At the optB88-vdW//r²SCAN+rVV10 level, the reaction [C2H3O2]* + AlMe3 → Me* + [C2H3O2]AlMe2 (AlMe3 = trimethylaluminium) at a full inhibitor layer of acetic acid (bound by AcOH + OH* → C2H3O2* + H2O; 3.4 per nm²), less one molecule per cell, on amorphous SiO2 surface with an OH density of 4.1 nm⁻² (1.45 nm² cell) (remark: not checked against measurements; one patch of a glass that a learned potential made; the slab has a lower form) shows a reaction energy before product desorption, relative to the separated reactants of -1.72 eV and an energy of the separated products relative to the separated reactants of -1.02 eV.
At the RPBE//r²SCAN+rVV10 level, the reaction GeH3CH3(g) → GeH2CH3* + H* (dissociative adsorption) at neighbouring atoms of two dimers in one row (bare Si and bare Si) on 2×1-reconstructed clean Si(001) (2.36 nm² cell) (remark: not checked against measurements; other bonds change too; the product isn't quite the equation's) shows a ΔE_rxn from the separated reactants to the product of -1.24 eV.
At the LC-ωPBE-D3(BJ)/SMD//B3LYP-D4 level, the aqueous cleavage of the Ge-Si bond of GeH2(SiH3)-SiH3 (a cluster model of SiGe) by HF with HCl (3 further explicit waters, etchant at 1 mol/L, its parts already together, direct path with no adduct) (remark: this method missed its lab check; ωB97M-V's barriers for Ge and SiGe are far above those from measured etch rates) shows a ΔG‡ at 25 °C (maximum rise in G from the reactants or any prior minimum) of 178.8 kJ mol⁻¹ and a decadic logarithm of the Eyring–Polanyi rate per bond in s⁻¹ at 25 °C with the pre-formed etchant complex at 1 mol dm⁻³ of -18.5.
According to RPBE//rev-vdW-DF2, CH3NC/Ru(0001) (remark: the same calculation in rev-vdW-DF2 missed its lab check) has an E_form (ref. CH4(g), NH3(g), H2(g)) of 2.93 eV.
At the PBE0-D3(BJ)/SMD//B3LYP-D4 with 12 explicit outer waters level, the aqueous equilibrium [PtCl2(OH)4]²⁻ + Cl⁻ + H⁺ ⇌ [PtCl3(OH)3]²⁻ + H2O (remark: not checked against measurements, and ωB97M-V/SMD's mean absolute error on binding constants is 1.8 log units) shows a base-10 logarithm of the equilibrium constant at 25 °C of 5.4.
According to LAK on r²SCAN geometries, a Zn atom (bonded to 4 O at 1.96 to 2.08 Å) in amorphous InGaZnO4 (a-InGaZnO4) (defect-free, quenched sample 5) (remark: such values missed their lab check; a learned potential made the glass) has a ⁶⁷Zn quadrupole coupling C_Q (eQV_zz/h) of -18.8 MHz.
At the PBEsol on HSE06 geometries level, an interstitial W atom (W_i) in sapphire (alumina) (charge +1, spin 1/2, about Ci symmetry, nucleus: Al with 6 O at 1.83 to 2.01 Å, 2.86 Å from the atom with the most spin, mean of 2 alike) (remark: the isotropic part lacks core polarization) shows a ²⁷Al isotropic hyperfine coupling constant of 12.1 MHz and a ²⁷Al anisotropic hyperfine constant b (A∥ = a + 2b) of 0.58 MHz.
At the RPBE//r²SCAN+rVV10 level, the reaction HfCpCl3 → Hf(C5H5)Cl2* + Cl* (HfCpCl3 = trichloro(cyclopentadienyl)hafnium) on pristine W(110) (1.13 nm² cell) (remark: not checked against measurements) shows a reaction energy before product desorption, relative to the separated reactants of -0.89 eV.